alpha-cristobalite SiO₂ (101) surface, single silanol coverage 4.9 /nm², reaction O-Hf(C5H5)(NMe2)2* + HCOOH → O-Hf(C5H5)(NMe2)(O2CH)* + HNMe2 (co-reactant's ligand exchange; following O-H* + HfCp(NMe2)3 → O-Hf(C5H5)(NMe2)2* + HNMe2; the grafted Hf is bonded to one O of the surface), 1.63 nm² cell
functional: r²SCAN+rVV10
product-state bond length of the newly formed Hf–O bond: 2.00 Å